r2SCAN+rVV10 run on T-phase (P4mm) PbTiO3 (001) layer between two grounded Pt (001) contacts, 25 cation planes thick, ending in TiO2, fcc Pt strained to fit the film, abrupt single-domain model, planes counted from the interface that the polarization points away from (remark: not checked against measurements) finished: out-of-plane polar cation–anion displacement δz in cation plane 19 = 0.33 angstrom, out-of-plane polar cation–anion displacement δz in cation plane 20 = 0.45 angstrom, out-of-plane polar cation–anion displacement δz in cation plane 21 = 0.33 angstrom, out-of-plane polar cation–anion displacement δz in cation plane 22 = 0.45 angstrom, out-of-plane polar cation–anion displacement δz in cation plane 23 = 0.33 angstrom, out-of-plane polar cation–anion displacement δz in cation plane 24 = 0.41 angstrom